- isolated Pd_ad on H:Si(100)-(2×1) (one Si–H bond per dimer atom): r2SCAN+rVV10 (remark: the adatom is metastable, as it's lower once it enters or rearranges the surface) distance to the nearest H atom (at its lowest site) 1.90 Å, height above the clean surface's outermost atom (at its lowest site) -0.35 Å, Bader charge (at its lowest site) -0.35 e, magnitude of its Hirshfeld spin moment (at its lowest site) 0.00 μB
- single W adatom on NH-covered TiN(111) (θ_NH = 1 ML, occupying the next N layer's sites): r2SCAN+rVV10 (remark: an idealized termination) distance to the nearest H atom (at the easiest hop's saddle) 1.91 Å, height above the clean surface's outermost atom (at the easiest hop's saddle) -0.08 Å, Bader charge (at the easiest hop's saddle) 1.19 e, magnitude of its Hirshfeld spin moment (at the easiest hop's saddle) 0.00 μB